Simulation summary

Q: What does MACE-MPA-0 (machine-learned potential) give for orthorhombic FePtCu intermetallic [No. 44] (remark: without LO-TO splitting)?
A: The highest zone-center phonon is 206 cm⁻¹.

Task: estimate the DFT (PBEsol) result for tetragonal CoCuSn4 intermetallic [No. 123] (remark: without LO-TO splitting).
Answer: highest zone-center phonon 187 cm⁻¹

Task: estimate the DFT (PBEsol) result for triclinic Ba2PN3 [No. 2] (remark: without LO-TO splitting).
Answer: highest zone-center phonon 909 cm⁻¹

Task: estimate the rVV10 result for trigonal Mn2GeI6 [No. 162] (remark: not the ground state; without LO-TO splitting).
Answer: highest zone-center phonon 166 cm⁻¹